YFe3Co2 in #191 by r2SCAN → E_form -0.09 eV per atom
V4Mn5Co in #12 by r2SCAN → E_form -0.22 eV per atom
La2SnSb2Te3 in #129 by PBEsol → E_form -1.04 eV per atom
LiYH4 in #13 by r2SCAN → E_form -0.53 eV per atom